formula, space group, method, result
GaP₂O₆F, C2/c, r²SCAN with spin–orbit coupling, spin splitting of the valence band 0.00 meV; valence-band spin-splitting strength α_v 0.00 eV Å; conduction-band spin splitting 0.00 meV; conduction band spin splitting parameter α_c 0.00 eV Å
ordered Rb₀.₅K₀.₅SrBi, P4mm, r²SCAN with spin–orbit coupling, spin splitting of the valence band 0.00 meV; conduction-band spin splitting 0.00 meV; conduction band spin splitting parameter α_c 0.15 eV Å